BaTiAs2O8 (space group #147) by LDA → mean atomic volume 13.7 Å³/atom
Na2MnH6 (space group #225) by r2SCAN → mean atomic volume 10.8 Å³/atom
CsHgBrI2 (space group #11) by r2SCAN → mean atomic volume 46.8 Å³/atom
BaPd2GeAs (space group #139) by r2SCAN → mean atomic volume 21.1 Å³/atom
Nb3Mo2CrC5N (space group #8) by PBEsol (remark: not the ground state) → mean atomic volume 10.5 Å³/atom
ordered Ti2In0.5Ga0.5 (space group #12) by r2SCAN+SOC → mean atomic volume 17.2 Å³/atom
Zr4CoIrPt2Cu4Al4 (space group #121) by r2SCAN → mean atomic volume 15.4 Å³/atom
CsHgBiF6 (space group P312) by r2SCAN → mean atomic volume 23.2 Å³/atom
Hf2Au2In (space group #136) by r2SCAN+rVV10 → mean atomic volume 19.6 Å³/atom
chalcopyrite CdGeAs2 (space group #122) by HSE06 → mean atomic volume 25.3 Å³/atom
Zr3TiAu4In8 (space group I4/mmm) by PBEsol → mean atomic volume 19.7 Å³/atom
CdIn4Sb4S (space group #160) by PBEsol → mean atomic volume 32.8 Å³/atom
CaAg2GeS4 (space group #23) by PBEsol → mean atomic volume 20.9 Å³/atom
Zr3Ir2Cu (space group #65) by r2SCAN → mean atomic volume 17.6 Å³/atom
Zr2In (space group #63) by MACE-MPA-0 (machine-learned potential) → mean atomic volume 22.4 Å³/atom
Ru3Cu2Al5 (space group #10) by r2SCAN → mean atomic volume 13.1 Å³/atom